Computed values

Calculations on Sr2Zn2InGa5 (C2) with BLYP yield an average volume per atom of 24 Å³ per atom.